We ran PET-OMat-S (machine-learned potential) on ZnCoCs6Cl10 [I-42m, no. 121] and found that its V/N is 36.6 Å^3/atom.
When CuRh [P-6m2, no. 187] is calculated with PBEsol, the formation energy from the elements is 0.11 eV per atom.
When ordered Mg0.6Zn0.4O [R-3m, no. 166] (uniaxial strain ε = +3% along [0001]) is calculated with MACE-MPA-0+D3(BJ) (machine-learned potential), the V/N is 9.8 Å^3/atom.
When HfVMo2 [P2/m] is calculated with r2SCAN, the average DOS within approximately ±0.2 eV of the Fermi level is 1.050 states/eV per atom and the mean Fermi velocity ⟨vF⟩ is 4.041 10⁵ m/s.